[PBEsol ΔSCF on r²SCAN+rVV10 geometries] hydroxylated m-ZrO2(-111) at a bridging OH coverage of 4.5 nm⁻², O atom (in C7H12NOZr; bonded to H and Zr, and to Zr of the surface) of the adsorbed product of the step O-Zr(C5H5)(NMe2)2* + H2O → O-Zr(C5H5)(NMe2)(OH)* + HNMe2 (earlier: ZrCp(NMe2)3 binds at O-H and loses NMe2 as HNMe2), coverage 0.75 × 10¹⁴ cm⁻² (remark: not checked against measurements; the product may have lower forms): O 1s binding energy shift relative to O bonded to 2 H in gas-phase H2O = -3.22 eV
[ωB97X-D3(BJ)] the product complex of the gas-phase ligand exchange MoH2Cp2 + BCl3 → MoHCp2Cl + BHCl2, singlet: Mo–H distance (bond broken in the reaction) = 4.71 Å, Mayer bond order (MBO) of the Mo–H bond cleaved during the reaction = 0.00, B–Cl distance (bond broken in the reaction) = 1.99 Å, Mayer bond order (MBO) of the B–Cl bond cleaved during the reaction = 0.73, d(Mo–Cl) for the bond formed by the reaction = 2.49 Å, Mo-Cl Mayer bond order (bond formed by the reaction) = 0.62
[harmonic transition-state theory on r²SCAN+rVV10//rev-vdW-DF2] the reaction CH3CC* → CH2CC* + H* on Mo(110) (remark: the same calculation in rev-vdW-DF2 missed its lab check on barriers): 200 °C forward rate constant, log10(k/s⁻¹) = 6.5, 300 °C forward rate constant, log10(k/s⁻¹) = 7.7, 400 °C forward rate constant, log10(k/s⁻¹) = 8.4, base-10 logarithm of the per-site reverse rate constant in s⁻¹ at 300 °C and unit coverages = 7.7
[PBEsol] Sc-substituted wurtzite AlN (16.7% of all cation sites) with substitution limited to every second c-plane cation layer, no applied stress or strain, Al40Sc8N48 cell, mono-domain: stress-form piezoelectric constant (e33) = 1.90 C/m², stress-form piezoelectric constant (e31) = -0.66 C/m², stress-form piezoelectric constant (e15) = -0.32 C/m², piezoelectric stress constant e31,f of a clamped thin film = -1.51 C/m²
[r²SCAN] amorphous In-Ga oxide (In:Ga = 1:5), Ga atom (neighbours O at 1.81, 1.86 and 1.87 Å; nearest metal Ga at 2.69 Å; 1.21 Å from the defect) at an O vacancy (charge +1; the missing O was bonded to 3 Ga; nearest metals Ga at 1.2 Å, Ga at 1.8 Å, Ga at 3.3 Å, Ga at 3.6 Å and Ga at 3.6 Å) (remark: a learned potential made the glass; this form is never the stable one in HSE06): s-orbital spin population in the atom's PAW sphere = 0.060 electrons, p spin population ρ_p inside the atom's PAW sphere = 0.058 electrons, n_d↑ − n_d↓ in the atom's PAW sphere = 0.016 electrons
[one-shot HSE06 on r²SCAN+rVV10 orbitals and geometries] free-standing HfO2 slab (parent phase: polar orthorhombic Pca21, orientation: (100), cation layers: 6), polar axis along c, 4 H2O adsorbed on each surface per 25 Å² cell (remark: the same calculation in r2SCAN+rVV10 missed its lab check): γ_surf (mean of both faces, relative to the crystal and free H2O at 0 K) = -0.72 J/m^2, [E(slab + n H2O) − E(bare slab) − n E(H2O)]/n = -0.887 eV
[r²SCAN on r²SCAN+rVV10 geometries] clean amorphous Al2O3 surface, Cl atom (bonded to Hf, and to Al of the surface; one of 2 alike) of intact adsorbed HfCl4, coverage 0.90 × 10¹⁴ cm⁻² (remark: one small patch, and a learned potential made the glass; at best metastable, as a reacted form is lower): ground-state partial charge on Cl from Bader analysis = -0.72 e, Bader charge on Cl in the core-hole state, including the charge of the hole = 0.03 e, adsorbate Bader electron gain in the core-hole state (overstates charge transfer) = 0.15
[PBEsol ΔSCF on r²SCAN+rVV10 geometries] clean Ir(111), Cl atom (in Cl3MoO; bonded to Mo, and to Ir of the surface; Cl-Mo 2.51 Å, Cl-surface Ir 2.40 Å) of reacted MoOCl4 (split into Cl3MoO (on Ir) and Cl (on Ir)), coverage 0.98 × 10¹⁴ cm⁻² (remark: not checked against measurements; other products may be lower): Cl 2p3/2 core-level shift (CLS) from Cl bound to Mo in gas-phase MoOCl4 after conversion to the vacuum scale by adding the adsorbate-free surface's work function = -1.85 eV
[r²SCAN] In-doped Si3Ge (P-4m2, 1.5×10²¹ cm⁻³, 12.5% of Ge sites substituted), ordered alloy, neutral dopants in a periodic supercell, undoped r2SCAN lattice parameters, without SOC (remark: not checked against measurements): retained spectral weight (unfolded band, Fermi surface) = 66 %, contribution of indium orbitals to the band on the Fermi surface (FS) = 12 %, Fermi-surface band character from the original atom on the dopant site, before substitution = 4.2 %
[r²SCAN-D4//PBE0-D3(BJ)] gas-phase reaction AlMe2(NEt2) → AlMe2(NHEt) + C2H4 (remark: not checked against measurements): enthalpy of activation at 298 K (one step) = 276.9 kJ/mol
[PBEsol] Si-doped monoclinic HfO2 (P21/c) with 6.25% of cation sites substituted, +3% biaxial strain relative to the polar phase's (111) plane, lowest-energy orientation for this phase, one Hf30Si2O64 SQS cell (remark: not checked against measurements): pseudocubic short-axis length = 4.953 Å, middle pseudocubic lattice parameter = 5.162 Å, longest cell edge in the pseudocubic setting = 5.253 Å
[r²SCAN+rVV10] 6-atom W cluster on the bare TiN(100) surface, before reaction with the surface (remark: this method missed its lab check; a larger cell may hold a lower, longer shape; the program warned about an electronic state): energy of the heaped or upright form less the flat-lying form = 0.23 eV
[r²SCAN+rVV10] rocksalt MgO with 2 Mg replaced by Be in a supercell of 16 formula units, single SQS, (111) film under +1% biaxial strain, space group P1, pseudocubic axes a ≤ b ≤ c (remark: this method missed its lab check; r2SCAN+rVV10 missed a lab check of how strain shifts anatase's soft mode): soft TO mode frequency for E ∥ a = 432 cm⁻¹, polar soft-mode frequency ω_SM along b = 432 cm⁻¹, frequency of the c-polarised soft phonon = 394 cm⁻¹, relative weight of the soft mode in the phonon part of the permittivity (E ∥ a) = 0.11, fractional soft-mode contribution to ε_ion along b = 0.14, relative weight of the soft mode in the phonon part of the permittivity (E ∥ c) = 0.19
[rev-vdW-DF2] surface reaction cyclo[C(CH2CH3)CH2CH2CHCHCH](ads) → cyclo[C(CH2CH3)CH2CHCHCHCH](ads) + H(ads) on Ru(10-15) (remark: not checked against measurements): energy of reaction with all species adsorbed separately = -0.42 eV
[PBEsol] one Cu adatom on Cu(100) with substitutional Pd at x = 0.25 in the first atomic layer (remark: not checked against measurements; the added element's arrangement is assumed): activation energy for adatom hopping along the easiest direction = 0.635 eV, exchange diffusion barrier with a surface atom = 0.956 eV
[LC-ωPBE-D3(BJ)/SMD//B3LYP-D4] F⁻-assisted Si–O hydrolysis step in the aqueous etching of SiO2 (modeled by the Si(OH)2F-OSi(OH)3 cluster), associative attack at 1 molar etchant, with 3 more water molecules included explicitly (remark: this method missed its lab check; in ωB97M-V/SMD it lies below a neighboring minimum, so is no barrier from that side): free energy of the Si–O bond-forming transition state TS1 relative to the isolated reactants at 25 °C = 21.6 kJ/mol
[ωB97M-V//r²SCAN+rVV10] a-SiO2 with an OH site density of 4.1 sites/nm², reaction [C2H3O2]* + TiCl4 → Cl* + [C2H3O2]TiCl3 at a full inhibitor layer of acetic acid (bound by AcOH + OH* → C2H3O2* + H2O; 3.4 per nm²), 1.45 nm² of surface per supercell (remark: not checked against measurements; one patch of a glass that a learned potential made; the separated products may be too high; the slab has a lower form): reaction energy to the fully separated products, referenced to the separated reactants = 0.32 eV
[PBEsol (partly with r²SCAN force constants) + T-matrix and Boltzmann transport] GaInZnO4 (R3m), oxygen-site sulfur, ordered structure, O site coordinated by 1 Ga and 3 Zn, neutral charge state, defect concentration 1×10²⁰ cm⁻³ (remark: the same calculation in r2SCAN missed its lab check; the real, disordered material conducts heat much less well): phonon thermal conductivity normal to the c-axis at 300 K = 21.9 W/(m K), c-axis lattice thermal conductivity κ_L at 300 K = 17.2 W/(m K)
[scalar-relativistic r²SCAN] isolated neutral C–Os diatomic system, lowest-lying state found, taken as positive with the positive pole at Os: μ(R = 0.5 Å) = -2.85 D, μ(R = 0.6 Å) = -2.52 D, μ(R = 0.7 Å) = -1.42 D, μ(R = 0.8 Å) = 0.46 D, μ(R = 0.9 Å) = 1.46 D, μ(R = 1 Å) = 1.91 D
[ωB97M-V/C-PCM//B3LYP-D4] aqueous-phase H2O2 oxidation of the SiH(SiH3)F-SiH3 cluster model of Si at its Si-Si bond, with 3 extra water molecules treated explicitly, 1 mol L⁻¹ etchant, oxidation via a multistep mechanism (remark: this method missed its lab check): overall free-energy barrier ΔG‡ (25 °C, largest climb from the reactants or any earlier minimum) = 83.8 kJ/mol, log10 k (Eyring, per bond, k in s⁻¹, 25 °C, 1 M etchant) = -1.9
[HSE06 on r²SCAN+rVV10 geometries] 25% Zr-substituted polar orthorhombic HfO2 (Pca21) with layer-by-layer dopant filling of adjacent cation planes normal to a, stress-free Hf24Zr8O64 supercell, uniform polarization switching with interchange of the polar and nonpolar layers (remark: not checked against measurements; may be too low, as this method's own top may lie elsewhere; another path to the same state is lower): ΔE_sw (switching barrier) = 49.2 meV per formula unit
[r²SCAN + T-matrix and Boltzmann transport] α-Ga2O3 (R-3c), Y on Ga's site, neutral, 1e20 defects/cm³, averaged over directions (remark: this method missed its lab check): lattice thermal conductivity at 300 K with defect scattering from the mass difference only = 16.2 W/(m K), κ_L (300 K, defect IFC perturbation only) = 14.6 W/(m K)
[ωB97M-V/C-PCM//B3LYP-D4] H3O⁺-assisted cleavage of the Si–O bond by HF in water for the Si(OSiH3)3-OH cluster model of SiO2, associative mechanism, 3 additional explicit waters, preformed etchant complex at 1 mol/L (remark: this method missed its lab check): overall free-energy barrier ΔG‡ (25 °C, largest climb from the reactants or any earlier minimum) = 80.7 kJ/mol, log10(k_Eyring/s⁻¹) per bond at 25 °C with 1 mol/L pre-associated etchant = -1.3
[PBEsol (partly with r²SCAN force constants) + T-matrix and Boltzmann transport] zinc blende GeSi, germanium-site vanadium, modeled as ordered, net defect charge -1 e, 2S = 2, defects at 1 × 10²⁶ m⁻³, scattering by free carriers omitted (remark: the same calculation in r2SCAN missed its lab check on dopants that give free carriers; leaves out scattering by the defect's spin or reorientation; from a small supercell, whose images affect the defect strongly; the real, disordered material conducts heat much less well): lattice thermal conductivity at 300 K with defect scattering from the mass difference only = 97.7 W/(m K), κ_L (300 K, defect IFC perturbation only) = 45.2 W/(m K)
[PBEsol on HSE06 geometries] Si-I, interstitial technetium, charge 0, spin 1/2, about D2d symmetry, nucleus: Si with 4 Si at 2.35 to 2.36 Å, 4.52 Å from the atom with the most spin, mean of 8 alike (remark: not a gapped ground state in this method; sensitive to the k-mesh): integrated spin magnetization in the atom's Voronoi volume = 0.007 electrons
[ωB97M-V//ωB97X-D3(BJ)] gas-phase dissociation SbH2Et → SbH2 + C2H5 (remark: not checked against measurements): bond strength (BDE, 0 K) = 2.24 eV
[r²SCAN] a-In-Zn-O (cation ratio In:Zn = 1:1), O atom (bonded to 2 In and 2 Zn; 3.89 Å from the defect) at interstitial H (charge +1; as a hydroxyl; nearest metals In at 2.5 Å, In at 2.7 Å, In at 2.7 Å, Zn at 2.8 Å and Zn at 2.9 Å) (remark: not checked against measurements; a learned potential made the glass; includes a lasting rearrangement of the glass; without the cell's charged background, about 0.2 eV higher per unit of positive charge; with the core hole its sign may differ): O 1s binding energy shift without final-state effects, relative to the O average in the defect-free film = 0.48 eV, initial-state O 1s core-level shift (CLS) from the same atom's binding energy in the pristine structure = -0.05 eV
[transition-state theory on r²SCAN+rVV10] clean W(110), reaction Hf(NMe2)4 → C8H23HfN4* + H* (by C-H scission; Hf(NMe2)4 = tetrakis(dimethylamido)hafnium) at a full inhibitor layer of pyrrole (bound by pyrrole → C4H4N* + ½ H2; 4.7 per nm²), A = 1.48 nm², P = 10 Pa (remark: not checked against measurements; an unconfirmed saddle; with estimated vibrations): log10 A (s⁻¹), reaction from the adsorbed state, 250 °C = 8.5, log10 k_fwd (k_fwd in s⁻¹, adsorbed reactant) at 250 °C = -10.3
[r²SCAN ΔSCF on r²SCAN+rVV10 geometries] β-Si3N4(0001) surface with 6.0 NH2 and 6.0 NH groups per nm², W atom (in F5H5HfN3W; bonded to N and 5 F) of the adsorbed product of the step Hf-N-H* + WF6 → Hf-N-WF5* + HF (earlier: HfCl4 binds at N-H and loses Cl as HCl, then NH3 replaces the grafted group's Cl with NH2, releasing HCl (three times)), coverage 0.67 × 10¹⁴ cm⁻² (remark: its lab check passed, but had no case like this; its calibration, in a metal, may not carry over; the product may have lower forms; less sure, as electrons probably drifted into a level that the hole pulls down; functionals disagree widely; less sure for a transition metal in a compound): W 4f7/2 binding energy (referenced to the vacuum level of the adsorbate-free surface, calibrated to one measured line) = 39.40 eV
[rev-vdW-DF2] dissociation of adsorbed CH3C(CH)CH into adsorbed CH3C(C)CH and H on the Al/Sc-terminated Al3Sc(111) surface (remark: this method missed its lab check): activation energy (E_a) relative to the adsorbed reactant state = 1.45 eV
[transition-state theory on r²SCAN+rVV10] single Cu atom adsorbed on Al(111) (remark: this method missed its lab check on barriers; only a scale, as the barrier is under 3 kT): hopping rate per path in the easiest direction at 25 °C = 6e+11 s⁻¹, hopping rate per path in the easiest direction at 100 °C = 8.1e+11 s⁻¹, hopping rate per path in the easiest direction at 250 °C = 1.1e+12 s⁻¹, hopping rate per path in the easiest direction at 400 °C = 1.3e+12 s⁻¹
[r²SCAN+rVV10] organosilicate glass (SiCOH) with 25% of its bridges as Si-CH2-Si (Si32C16O48H32 model), reaction Si-C + HF → Si-F + H-C of one molecule with one Si-C bond, for one representative 1.85 Å Si–C bond, attacked Si coordinated by 2 O and 2 C, leaving C by 2 H and 2 Si, at 105°, 109° and 118° to the breaking bond (remark: this method missed its lab check on reaction energies; the glass is a bond-switching model): Gibbs free energy of reaction at 25 °C with each gas at 1 bar = -0.23 eV, Gibbs free energy of reaction at 400 °C with each gas at 1 bar = 0.34 eV, Gibbs free energy of reaction at 900 °C with each gas at 1 bar = 1.08 eV